Simulation summary

1. B3 Cs1 S5 in No. 1: r2SCAN electron band mass 1.11 mₑ
2. Pt3 Si3 Ti2 Zr1 in No. 156: LDA electron band mass 0.47 mₑ
3. Al6 C6 Ca2 Mg1 in No. 162: PBEsol electron band mass 0.39 mₑ
4. ordered LiIn<sub>0.5</sub>Ga<sub>0.5</sub>S<sub>1.5</sub>Se<sub>0.5</sub> in No. 1: mTASK electron band mass 0.62 mₑ